First-principles data

Q: What does ωB97M-V/C-PCM//B3LYP-D4 give for the aqueous cleavage of the Si-N bond of Si(NHSiH3)2F-NHSiH3 (a cluster model of silicon nitride) by HF with H3PO4 (3 further explicit waters, etchant at 1 mol/L, its parts already together, associative path) (remark: this method missed its lab check; no saddle was found, so a constrained structure stands in for it)?
A: The Gibbs energy of the first transition state relative to the separated reactants (Si-F forms, 25 °C) is 48.8 kJ/mol.

Q: What does r²SCAN ΔSCF on r²SCAN+rVV10 geometries give for a C atom (in C6H16NSi; bonded to 3 H and C; C-C 1.53 Å) of reacted SiH3(NiPr2) (split into C6H16NSi (on Ga and N) and H (on Ga)) on clean (10-10)-oriented GaN surface (coverage 1.01 per nm²) (remark: not checked against measurements; other products may be lower)?
A: The core-level C 1s binding-energy shift (relative to C bonded to 3 H and C in gaseous SiH3(NiPr2)) is -0.53 eV, the initial-state part of the C 1s shift (relative to C bonded to 3 H and C in gaseous SiH3(NiPr2)) is 0.81 eV and the final-state (screening) part of the C 1s shift (relative to C bonded to 3 H and C in gaseous SiH3(NiPr2)) is -1.34 eV.

Q: What does RPBE on r²SCAN geometries give for Fe_i in Ta4N3 [I4/mmm] (vacancy-ordered rock-salt structure) (remark: not checked against measurements)?
A: The solution energy (against bulk Fe) is 3.55 eV.

Q: What does DFT-r2SCAN give for interfacial N in the Rh(111)/Si3N4(0001) coincidence interface (beta polymorph of Si3N4) (one solute atom per 1.56 nm², matched at 25:3 surface cells, rotated by 30°, Si3N4 strained by 2% and 2%) (remark: this method missed its lab check; an idealized interface, with no sites tried inside the Si3N4; the host has moments that may be an artifact; the fracture surfaces are metastable; includes a transfer of charge that parted faces wouldn't have)?
A: The Rice-Wang change in the work of separation per solute atom (negative if embrittling) (solute on the Si3N4 fracture surface) is 0.87 eV and the change in the work of separation per area (solute on the Si3N4 fracture surface) is 0.09 J/m².

Q: What does RPBE give for Sn diffusion along the Σ3 (111)[1-10] symmetric tilt grain boundary in bcc Mo (remark: the same calculation in r2SCAN missed its lab check)?
A: The activation energy including any defect formation (along [1-10]) is 1.81 eV, the activation energy including any defect formation (along [11-2]) is 1.81 eV, the activation energy in the easiest direction minus the bulk's is -1.90 eV and the activation energy in the easiest direction minus the bulk's, plus the segregation energy is -2.94 eV.

Task: estimate the DFT-HSE06 result for the Hf_La-V_O complex in hexagonal La2O3 (charge -3, spin 1, on the O site with 4 La at a mean 2.39 Å, about Cs symmetry, nucleus: O with 1 Hf at 2.04 Å and 4 La at 2.36 to 3.16 Å, 4.58 Å from the atom with the most spin, mean of 2 alike) (remark: the ground state is unsure).
Answer: isotropic ¹⁷O hyperfine coupling a -0.73 MHz, axial ¹⁷O hyperfine coupling b (A∥ = a + 2b) -1.26 MHz, quadrupole coupling eQVzz/h of ¹⁷O -2.06 MHz, field-gradient asymmetry η 0.56, net spin on the atom (in its Voronoi cell) 0.038 electrons and net p spin on the atom (in its PAW sphere) 0.006 electrons

Task: estimate the RPBE at r²SCAN's lattice result for C on Si's site next to Ga on Si's site in 4H-SiC [P63mc] (4H polytype, charge 0, Cs symmetry).
Answer: bond length C-C (the shortest at the defect) 1.613 Å

Task: estimate the r²SCAN ΔSCF on r²SCAN+rVV10 geometries result for a Cl atom (in Cl3Zr; bonded to Zr) of reacted ZrCl4 (split into Cl3Zr (on Ga and O) and Cl (on Ga)) on clean (010) surface of β-Ga2O3 (coverage 0.73 per nm²) (remark: not checked against measurements; the surface is metastable, as it has a lower form; other products may be lower).
Answer: core-level Cl 2p3/2 binding-energy shift (relative to Cl bonded to Zr in gaseous ZrCl4) -2.34 eV, initial-state part of the Cl 2p3/2 shift (relative to Cl bonded to Zr in gaseous ZrCl4) -1.36 eV and final-state (screening) part of the Cl 2p3/2 shift (relative to Cl bonded to Zr in gaseous ZrCl4) -0.98 eV

Q: What does RPBE give for tantalum on the Al sublattice at the Σ3 (111)[1-10] symmetric tilt grain boundary in RuAl with the CsCl structure (1.62 solute atoms per nm²) (remark: not checked against measurements; the solute's site lies off the boundary plane)?
A: The segregation energy from the same sort of site in bulk RuAl (negative if bound) (most stable site) is 0.55 eV.

Task: estimate the transition-state theory on HSE06-D3(BJ)//r²SCAN+rVV10 result for the reaction Al(CH3)3(g) + H* → Al(CH3)2* + CH4(g) (exchange with a surface group; the molecule's C atom bonds to the surface group's H atom, and the rest of the molecule stays on the surface) at a surface N adatom on H-terminated InN(0001)-(2×2) with N adatoms (1.30 nm² cell) (remark: not checked against measurements).
Answer: log10 of the rate constant of crossing the barrier in s⁻¹ (from an intermediate, 400 °C) 0.1, log10 of the rate constant of crossing the barrier in s⁻¹ (from an intermediate, 550 °C) 2.5 and log10 of the rate constant of crossing the barrier in s⁻¹ (from an intermediate, 700 °C) 4.1

Task: estimate the ωB97X-D3(BJ) result for the gas-phase ligand exchange WHCl5 + SiH4 → WH2Cl4 + SiH3Cl.
Answer: W-Cl distance (reacting bond in the first reactant) 2.28 Å, W-Cl Mayer bond order (reacting bond in the first reactant) 1.12, Hirshfeld charge on the W in the first reactant 0.53 e, Si-H distance (reacting bond in the second reactant) 1.48 Å, Si-H Mayer bond order (reacting bond in the second reactant) 0.96 and Hirshfeld charge on the Si in the second reactant 0.29 e

Task: estimate the PBE0-D3(BJ)/SMD//B3LYP-D4 result for the aqueous cleavage of the Si-Si bond of Si(OH)-Si across the dimer of a nine-atom cage cut from Si(100) and capped with H (a cluster model of silicon) by F⁻ (3 further explicit waters, etchant at 1 mol/L, associative path) (remark: this method missed its lab check).
Answer: Gibbs energy barrier at 25 °C (largest rise from the reactants or any minimum reached first) 46.2 kJ/mol and log10 of the Eyring rate per bond in s⁻¹ (25 °C, 1 mol/L of etchant) 4.7

Q: What does DFT-HSE06 give for the Nb_Hf-S_O complex in monoclinic HfO2 (charge -1, spin 1, on the O site with 3 Hf at a mean 2.08 Å, about C1 symmetry, nucleus: O with 2 Hf at 2.02 to 2.05 Å and 1 Nb at 2.16 Å, 2.16 Å from the atom with the most spin) (remark: the sign means little, as η is near 1)?
A: The quadrupole coupling eQVzz/h of ¹⁷O is -1.86 MHz and the field-gradient asymmetry η is 0.93.

Task: estimate the DLPNO-CCSD(T)/CBS//B3LYP-D4 plus ωB97M-V/SMD solvation result for the aqueous reaction H2O + C6H16OSi4 (SMILES O[Si]12C[SiH]3C[SiH](C[SiH](C3)C1)C2) → C6H18O2Si4 (SMILES C[SiH]1C[SiH]2C[SiH](C1)C[Si](O)(O)C2) (undissociated molecules at 1 mol/L in pure water, no explicit solvent) (remark: checked against only a few measurements).
Answer: Gibbs energy of reaction at 25 °C -58.7 kJ/mol

Q: What does one-shot HSE06 on r²SCAN+rVV10 orbitals and geometries give for an unsupported ultrathin film of rutile-phase TiO2 (P42/mnm) consisting of 6 cation planes parallel to (110) (2×1 cell, bare, doped with 1 La for Ti and 1 interstitial H per 38 Å² cell, dopants in the second cation layer) (remark: the same calculation in r2SCAN+rVV10 missed its lab check)?
A: The segregation energy from the film's middle (negative if favorable) is -0.378 eV per La.

Task: estimate the DFT (LDA) result for Hf0.5Zr0.5O2, tetragonal, S.G. P42/nmc, 12.5% of cation sites occupied by Ce (clamped to the polar phase's (111) plane at 0% biaxial strain, in its own lowest orientation, one quasi-random Hf14Zr14Ce4O64 cell) (remark: the same calculation in r2SCAN+rVV10 missed its lab check; the tetragonal cell is distorted, and is tetragonal only on average).
Answer: energy relative to the polar Pca21 film 12.2 meV per formula unit

Task: estimate the ωB97M-V//ωB97X-D3(BJ) result for the gas-phase oxidative addition Ir(hfac)(CO) + N2H4 → Ir(hfac)(NH2)2(CO) (hfac: hexafluoroacetylacetonate) (remark: this method missed its lab check on activation energies; spin-contaminated).
Answer: activation enthalpy at 298 K (from separated reactants, singlet path) -6.4 kJ/mol

Task: estimate the r²SCAN+rVV10 result for the polar Pca2₁ phase of HfO2 with 6.25 cat.% Gd and compensating vacancies on 1.56% of O sites ((001) film at +2% biaxial strain, one quasi-random Hf30Gd2O63 cell, uniform polarization reversal with oxygen crossing the cation planes, through Pbcm) (remark: this method missed its lab check; real films switch at far lower fields).
Answer: intrinsic coercive field from the path's steepest slope (forward) 17.3 MV/cm and intrinsic coercive field from the path's steepest slope (backward) 16.9 MV/cm

Q: What does r²SCAN+rVV10 give for a neutral Bi atom on Si's site in clean Si(001)-2×1 at an in-plane strain of +3.0% (2.51 nm² cell) (remark: a bare dimer is flat rather than buckled in some state; a structure isn't fully relaxed; on this stretched face a flat dimer may be lower; the reference has a trapped carrier, so it depends on that one's depth)?
A: The mean length of the Bi atom's bonds to the host (in the top atomic layer) is 2.73 Å.

Task: estimate the PBEsol ΔSCF on r²SCAN+rVV10 geometries result for a Mo atom (in ClMoO2; bonded to 2 O and Cl, and to Si of the surface) of reacted MoO2Cl2 (split into ClMoO2 (on Si) and Cl (on Si)) on bare Si(100), with buckled dimers (p(2×2)) (coverage 0.85 per nm²) (remark: not checked against measurements; other products may be lower; less sure, as electrons probably drifted into a level that the hole pulls down; about the mean of a spin-split line; less sure for a transition metal in a compound).
Answer: core-level Mo 3d5/2 binding-energy shift (relative to Mo bonded to 2 O and 2 Cl in gaseous MoO2Cl2) -5.01 eV

Q: What does HSE06 on r²SCAN geometries give for an O atom (bonded to 1 In, 1 Ga and 1 Zn; 3.46 Å from the defect) at an O vacancy (charge 0; the missing O was bonded to 1 In, 1 Ga and 1 Zn; nearest metals Zn at 1.5 Å, In at 1.6 Å, Ga at 2.6 Å, Ga at 3.3 Å and In at 3.7 Å) in amorphous InGaZnO4 generated with a cooling rate of 3 K/ps (remark: such values missed their lab check; a learned potential made the glass)?
A: The quadrupole coupling C_Q of ¹⁷O is 5.90 MHz.

Task: estimate the harmonic transition-state theory on rev-vdW-DF2 result for the dissociation of Mo(NH3)I2* into MoI2* and NH3* on Mo/N-terminated β-Mo2N(001) (remark: this method missed its lab check on barriers; the program warned about an electronic state; the barrier may be far too high, as the path may not begin at the reactant's lowest pose).
Answer: log10 of the backward rate constant in s⁻¹ (300 °C, per site at unit coverages) 6.4

Task: estimate the DFT-HSE06 result for Ni_Si in sinoite (Si2N2O) (charge 0, spin 2, about C1 symmetry, nucleus: N with 2 Si at 1.75 to 1.76 Å and 1 Ni at 1.90 Å, 1.9 Å from the atom with the most spin).
Answer: principal ¹⁴N hyperfine value (smallest in size) 4.57 MHz, principal ¹⁴N hyperfine value (middle in size) 9.97 MHz, principal ¹⁴N hyperfine value (largest in size) 31.0 MHz and core-polarization part of the isotropic ¹⁴N hyperfine coupling -10.1 MHz

Q: What does LAK on r²SCAN geometries give for an O atom (bonded to 2 Ga and 2 Zn; 3.77 Å from the defect) at an O vacancy (charge +2; the missing O was bonded to 2 Ga and 1 Zn; nearest metals Zn at 1.9 Å, Ga at 1.9 Å, Ga at 3.0 Å, Zn at 3.3 Å and Ga at 3.5 Å) in amorphous Ga-Zn oxide (Ga:Zn = 2:1) (remark: such values missed their lab check; a learned potential made the glass)?
A: The quadrupole coupling C_Q of ¹⁷O is -2.17 MHz.